| Crystal | Symmetry | Case | Theory | Result |
|---|---|---|---|---|
| tetragonal Ag6Ir | I4/mmm | - | PBEsol | volume 16.2 A^3/atom |
| monoclinic C3HClTe3 | P21/c | at 4 GPa | r2SCAN+D3(BJ) | maximum distance from H to its first-shell neighbors 1.081 angstrom; relative volume variation -16.04 % |
| rhombohedral Ni2PtGe4 | R-3m | -2.4% equibiaxial strain in (0001) | optPBE-vdW | near-Fermi-level density of states (DOS, window half-width ≈ 0.2 eV) 0.395 states/eV per atom; elastic strain energy 13.80 meV per atom; average in-plane stress (tensile positive) -5.745 GPa |
| hexagonal GaZnLa | P63mc | - | PET-MAD-S 1.6 (machine-learned potential) | modulus of rigidity (Hill average) 26.46 GPa; VRH Young's modulus 69.05 GPa; single-crystal elastic constant C11 103.0 GPa; single-crystal elastic constant C12 47.80 GPa; single-crystal elastic constant C13 44.67 GPa; single-crystal elastic constant C33 66.12 GPa |